Computed values

When TiV2O7 (space group R-3, #148) is calculated with r2SCAN+U, the mass density is 2.56 g/cm3.
When ReRh (space group Pnma, #62) (NM calculation) is calculated with DFT-r2SCAN, the mass density is 17.09 g/cm3, the energy of cohesion is 6.59 eV atom⁻¹ and the total DOS at the Fermi energy is 0.596 per eV per atom.